First-principles data

initially bare TiN(100), after replacing 2.8 N per nm² by 3 F each, removal of one surface atom as NF3(g), 0.71 nm² cell by RPBE//r2SCAN+rVV10 (remark: not checked against measurements; a rebuilt layer, which a real surface needn't reach; an upper bound) → minimum removal energy over the sites sampled, any ligands coming from the surface 15.84 eV
H-covered Al(100) at a coverage of 6.3 H atoms/nm², starting from the clean surface, removal of one surface atom as AlH3(g), A = 1.27 nm² per surface cell by rev-vdW-DF2//r2SCAN+rVV10 (remark: not checked against measurements; an upper bound) → minimum removal energy over the sites sampled, any ligands coming from the surface 1.63 eV
initially bare Cu(100), after adsorbing 11.8 I per nm², removal of one surface atom as CuI(g), 1.01 nm² cell by RPBE//r2SCAN+rVV10 (remark: not checked against measurements; a rebuilt layer, which a real surface needn't reach; an upper bound; r2SCAN+rVV10's magnetism here may be an artefact) → minimum removal energy over the sites sampled, any ligands coming from the surface 1.39 eV
initially clean NiSi(010) (Pnma setting, b the shortest axis) after adsorption of 7.1 Cl/nm², removal of one surface atom as NiCl2(g), A = 1.13 nm² per surface cell by r2SCAN+rVV10 (remark: not checked against measurements; a rebuilt layer, which a real surface needn't reach; an upper bound; the starting surface has a lower form) → minimum removal energy over the sites sampled, any ligands coming from the surface 4.42 eV
initially bare Si0.5Ge0.5(100), with buckled dimers (p(2×2)), after adsorbing 6.5 Br per nm², removal of one surface atom as GeBr(g), A = 1.23 nm² per surface cell by r2SCAN+rVV10 (remark: not checked against measurements; an upper bound; one random arrangement of the alloy) → minimum removal energy over the sites sampled, any ligands coming from the surface 4.72 eV
structurally rearranged fluorine-bearing amorphous SiO₂ with 2.1 oxygen atoms per square nanometer each replaced by 2 F, removal of one surface atom as SiF4(g), A = 1.45 nm² per surface cell by HSE06//r2SCAN+rVV10 (remark: not checked against measurements; an upper bound; one patch of a glass that a learned potential made) → minimum removal energy over the sites sampled, any ligands coming from the surface 3.53 eV
clean p(2×2)-reconstructed Ge(100) surface with asymmetric (buckled) dimers after uptake of 6.3 HCl/nm², removal of one surface atom as GeCl4(g), A = 1.28 nm² per surface cell by HSE06//r2SCAN+rVV10 (remark: not checked against measurements; a rebuilt layer, which a real surface needn't reach; an upper bound) → minimum removal energy over the sites sampled, any ligands coming from the surface 1.66 eV
initially bare W(110), after adsorbing 28.3 H per nm², removal of one surface atom as WH(g), 0.85 nm² cell by r2SCAN+rVV10 (remark: not checked against measurements; an upper bound) → minimum removal energy over the sites sampled, any ligands coming from the surface 8.10 eV
Si(110) terminated with 1 ML H (one per top Si atom) and loaded with 1.6 HCl/nm², removal of one surface atom as SiHCl2(g), A = 1.25 nm² per surface cell by RPBE//r2SCAN+rVV10 (remark: not checked against measurements; a rebuilt layer, which a real surface needn't reach; an upper bound) → minimum removal energy over the sites sampled, any ligands coming from the surface 2.24 eV
hydroxylated α-Al2O3(0001), with 15.3 bridging OH per nm², after replacing 15.3 OH per nm² by Cl, removal of one surface atom as AlCl3(g), 1.37 nm² cell by RPBE//r2SCAN+rVV10 (remark: not checked against measurements; a rebuilt layer, which a real surface needn't reach; an upper bound) → minimum removal energy over the sites sampled, any ligands coming from the surface 0.07 eV
initially bare amorphous HfO2, after replacing 5.0 O per nm² by 2 F each, removal of one surface atom as HfF4(g), 1.20 nm² cell by RPBE//r2SCAN+rVV10 (remark: not checked against measurements; a rebuilt layer, which a real surface needn't reach; an upper bound; one patch of a glass that a learned potential made) → minimum removal energy over the sites sampled, any ligands coming from the surface 1.10 eV
rearranged form of bare C54-TiSi2(001), after adsorbing 23.0 H per nm², removal of one surface atom as SiH4(g), A = 1.57 nm² per surface cell by rev-vdW-DF2//r2SCAN+rVV10 (remark: not checked against measurements; a rebuilt layer, which a real surface needn't reach; an upper bound) → minimum removal energy over the sites sampled, any ligands coming from the surface 0.84 eV
hydroxylated β-Ga₂O₃(010) slab with initial terminal and bridging OH densities of 5.8 and 5.8 nm⁻², respectively, and F in place of 8.7 OH per nm², removal of one surface atom as GaF3(g), A = 1.37 nm² per surface cell by RPBE//r2SCAN+rVV10 (remark: not checked against measurements; a rebuilt layer, which a real surface needn't reach; an upper bound) → minimum removal energy over the sites sampled, any ligands coming from the surface 2.82 eV
AlN(10-10), with one OH on each top Al and one H on each top N, after adsorbing 4.3 HF per nm², removal of one surface atom as NH3(g), A = 0.93 nm² per surface cell by RPBE//r2SCAN+rVV10 (remark: not checked against measurements; a rebuilt layer, which a real surface needn't reach; an upper bound; the starting surface has a lower form) → minimum removal energy over the sites sampled, any ligands coming from the surface 0.22 eV
initially bare bixbyite In2O3(111), after adsorbing 3.4 HCl per nm², removal of one surface atom as InCl3(g), 1.78 nm² cell by RPBE//r2SCAN+rVV10 (remark: not checked against measurements; an upper bound) → minimum removal energy over the sites sampled, any ligands coming from the surface 1.33 eV
initially bare anatase TiO2(101), after adsorbing 5.2 HBr per nm², removal of one surface atom as H2O(g), 1.16 nm² cell by RPBE//r2SCAN+rVV10 (remark: not checked against measurements; an upper bound) → minimum removal energy over the sites sampled, any ligands coming from the surface 0.78 eV
MoS₂ nanosheet one layer thick, carrying 2.9 Cl adatoms per square nanometre, removal of one surface atom as SCl2(g), A = 1.40 nm² per surface cell by r2SCAN+rVV10 (remark: not checked against measurements; a rebuilt layer, which a real surface needn't reach; an upper bound; this coverage is unstable against its neighbours, or a lower structure was missed) → minimum removal energy over the sites sampled, any ligands coming from the surface 3.65 eV
initially bare GaN(10-10), after adsorbing 6.1 HCl per nm², removal of one surface atom as NH3(g), 0.99 nm² cell by RPBE//r2SCAN+rVV10 (remark: not checked against measurements; an upper bound) → minimum removal energy over the sites sampled, any ligands coming from the surface 3.58 eV
4H-SiC(0001), with one H on each top Si atom, after adsorbing 6.1 HCl per nm², removal of one surface atom as SiCl4(g), A = 0.98 nm² per surface cell by r2SCAN+rVV10 (remark: not checked against measurements; a rebuilt layer, which a real surface needn't reach; an upper bound; on the hexagonally stacked one of this polytype's two terraces) → minimum removal energy over the sites sampled, any ligands coming from the surface 1.48 eV
initially bare diamond(100), with symmetric dimers (2×1), after adsorbing 4.0 F per nm², removal of one surface atom as CF2(g), 1.01 nm² cell by HSE06//r2SCAN+rVV10 (remark: not checked against measurements; an upper bound; r2SCAN+rVV10's magnetism here may be an artefact) → minimum removal energy over the sites sampled, any ligands coming from the surface 8.44 eV
initially bare amorphous InGaZnO₄ surface at an adsorbed HCl coverage of 6.0 nm⁻², removal of one surface atom as GaCl3(g), A = 1.16 nm² per surface cell by RPBE//r2SCAN+rVV10 (remark: not checked against measurements; a rebuilt layer, which a real surface needn't reach; an upper bound; one patch of a glass that a learned potential made) → minimum removal energy over the sites sampled, any ligands coming from the surface 1.41 eV
HCl/MgO(100) (2.8 molecules nm⁻² adsorbed on the clean surface), removal of one surface atom as H2O(g), A = 1.41 nm² per surface cell by HSE06//r2SCAN+rVV10 (remark: not checked against measurements; a rebuilt layer, which a real surface needn't reach; an upper bound) → minimum removal energy over the sites sampled, any ligands coming from the surface 1.58 eV
initially bare Ir(111), after adsorbing 15.7 F per nm², removal of one surface atom as IrF4(g), 0.76 nm² cell by r2SCAN+rVV10 (remark: not checked against measurements; an upper bound) → minimum removal energy over the sites sampled, any ligands coming from the surface 4.42 eV
I-covered Pt(111) at a coverage of 11.2 I atoms/nm², starting from the clean surface, removal of one surface atom as PtI3(g), A = 0.80 nm² per surface cell by rev-vdW-DF2//r2SCAN+rVV10 (remark: not checked against measurements; a rebuilt layer, which a real surface needn't reach; an upper bound) → minimum removal energy over the sites sampled, any ligands coming from the surface 2.45 eV